Q: What does r2SCAN give for BaHfMgSe4 [Pnma, no. 62]?
A: The crystal density is 5.90 g/cc and the E_coh is 4.64 eV/atom.